formula, symmetry, method, formation enthalpy [eV atom⁻¹]
C15 Au2Na, -, PBEsol, -0.32
InPS4, I-4, PET-OMat-S+D3(BJ) (machine-learned potential), -0.48
cubic ordered Ta0.5Nb0.5W, F-43m, PET-OMAD-S (machine-learned potential), -0.05
cubic ordered ScSe0.25S0.75, Pm-3m, PBEsol, -1.92